First-principles data

Formula & Case & Method & Remark & E(+2/+1) − EV, with EV of amorphous InGaZnO4 [eV] \\
\hline
substitutional N on an O site near the amorphous SiO2/amorphous InGaZnO4 interface & 1.3 Å into the amorphous InGaZnO4 from interface 1 & HISS & one site in one model; one charge is only metastable; the glass itself may hold the carrier; includes a wider rearrangement of the stack; an unsure charge correction; its depth differs with its charge; the same calculation in HSE06 missed its lab check & 3.83 \\
O-site C with added H close to the a-HfO2/a-InGaZnO4 interface & 3.1 Å into the amorphous InGaZnO4 from interface 1 & r²SCAN & one site in one model; one charge is only metastable; the glass itself may hold the carrier; includes a wider rearrangement of the stack; its depth differs with its charge; the same calculation in HSE06 missed its lab check & 1.72 \\